- BiICl<sub>2</sub>(001) surface (P-1, No. 2), against: InP: band alignment (HSE06, as a correction to r2SCAN+rVV10) ΔE<sub>c</sub> relative to InP (HSE06) 0.15 eV, HSE06 VBO for holes coming from InP 1.86 eV, minimum band offset relative to InP (HSE06) 0.15 eV
- calcium yttrium aluminate (CaYAlO<sub>4</sub>) (I4mm, No. 107), (100) facet, against: InP: band alignment (HSE06, as a correction to r2SCAN) ΔE<sub>c</sub> relative to InP (HSE06) 3.64 eV, HSE06 VBO for holes coming from InP 0.15 eV, minimum band offset relative to InP (HSE06) 0.15 eV